Computed values

r2SCAN+rVV10 predicts that a surface Al atom (bonded to 3 N, and to C of the adsorbate; 0.2 Å above the adsorbate-free surface's top heavy atom) beside reacted GaEt3 (split into C4H10Ga (on Al and N) and C2H5 (on Al)) on bare, unpassivated (10-10) AlN (coverage 1.08 per nm²) (remark: other products may be lower) has a smallest bond length d(Al–N) of 1.84 angstrom, a d_max(Al–N) of 1.96 angstrom and a bond length between surface Al and adsorbate C of 1.98 angstrom.